Calculated properties

r²SCAN gives the (211) Ni2MgNd2 surface (space group P4/mbm, tetragonal) (without spin polarization) a specific surface energy of 1.07 J/m2. r2SCAN+U predicts that Fe2Ca3Si4O14 (space group C2/c, monoclinic) has an average volume per atom of 11.8 Å^3/atom. r²SCAN gives the (021) surface of Zr2Tc (space group Cmcm) a specific surface energy of 1.91 J/m2. r²SCAN predicts that Al2NiGd (space group Cmcm, orthorhombic) has a formation enthalpy of -0.64 eV atom⁻¹.